DFT results

Vanadium (V, which isn't a vacancy) on Si's site in β-Si3N4 (P63/m) (charge 0, spin 1/2, about Cs symmetry, nucleus: N with 2 Si at 1.72 Å and 1 V at 1.87 Å, 1.87 Å from the atom with the most spin) was studied in r2SCAN on HSE06 geometries, where its quadrupole coupling eQVzz/h of ¹⁴N equals -1.58 MHz and its net spin on the atom (in its Voronoi cell) equals 0.026 electrons.